PBE+D3(BJ) run on ordered W0.5Mo0.5Se2 [P-6m2], neutral Se vacancy (V_Se) (next to 3 W), 24-atom cell, chemical potentials of the pure elements finished: E_f = 3.2 eV
MACE-MPA-0 (machine-learned potential) run on Na5C3N6 [Im-3m], P substituting for C, 1 in 6 finished: substitution energy E_sub = 1.3 eV